Computed values

At the r²SCAN level, HfZrO4 (space group R-3m) (at 1.5 GPa) shows a change in volume of -0.552 %.
According to GGA-PBEsol, Al₂MnTe₄ (space group No. 42) (-1.6% biaxial strain in the (001) plane) has a mean electron effective mass of 0.69 electron masses.
At the PET-OMat-S (machine-learned potential) level, PtCu2NiSi4 (space group Pm) shows a bulk modulus of 133 GPa.
At the GGA-PBEsol level, Pb₄C₃Ge (space group No. 115) shows a volume of 21.5 Å³ per atom.
According to LAK, Ni4N (space group P-43m) has a density of states within about 0.2 eV of the Fermi level of 0.828 states/eV per atom.
At the GGA-PBE level, MgGeO₃ (space group No. 12) (+1.5% uniaxial strain along [100], other dimensions held) shows a mean electron effective mass of 0.34 electron masses.
According to GGA-PBE, YSc₄N₅ (space group No. 166) has a density of 4.643 g/cm³, a mean distance to the nearest neighbour of 2.287 Å, a lattice constant a of 3.249 Å, a lattice constant c of 39.77 Å and a mean distance from the Y site to its 6 nearest neighbours of 2.376 Å.
At the GGA-PBEsol level, Sn₃SiSe₈ (space group No. 47) shows a theoretical band gap of 0.00 eV.
At the PET-OMat-S (machine-learned potential) level, CoMnZrSc (space group No. 99) shows a lowest optical phonon at the zone centre (negative if imaginary) of 120.2 cm⁻¹.
At the SevenNet-l3i5 (machine-learned potential) level, Zr4Ni3P8 (space group P-4m2) shows a lowest optical phonon at the zone centre (negative if imaginary) of -80.70 cm⁻¹.
At the r²SCAN level, GaAl₃O₆ (space group No. 8) (-1.5% biaxial strain in the (010) plane) shows a lowest optical phonon at the zone centre (negative if imaginary) of 164.2 cm⁻¹.
According to LDA, Hf₄Se₃S₅ (space group No. 8) has a theoretical band gap of 0.45 eV.